{"compound": "Co(0001) with adsorbed Co(PF3)", "method": "rev-vdW-DF2", "remark": "a bond is so stretched that an adsorbate may be little more than its pieces; a ligand is bound by another atom than usual; some starts fell apart, so it may be short-lived", "shortest bond from adsorbate Co to surface Co [Å]": 2.22, "shortest bond from adsorbate P to surface Co [Å]": 2.05, "longest F-P bond length within the adsorbate [Å]": 1.66}